According to HSE06+D3, CH₃Cl [Cmc2₁, No. 36] has a calculated min. direct gap of 7.271 eV.
At the HSE level, VCu₇ [Fm3̄m, No. 225] shows an average DOS within approximately ±0.2 eV of the Fermi level of 0.335 states/eV per atom, a spin polarization P close to the Fermi level of -8.95 % and a largest single-site spin moment (m_max) of 2.506 μ_B.
According to GGA-PBEsol, Pb3Sn3S4Se2 [P3m1] (-1% uniaxial strain along [11-20]) has an E_strain of 0.479 meV per atom and a σ_uniaxial (tensile > 0) of -0.600 GPa.
At the HSE level, Sr2IrO4 [P4/mmm] (-2% biaxial strain in the (100) plane) shows a net magnetic moment μ of 0.00 Bohr magnetons per atom. Experimentally, unstrained Sr2IrO4 (I41/acd) has a saturation moment per atom of 0.02 μB (weak ferromagnetic net moment from canted spins).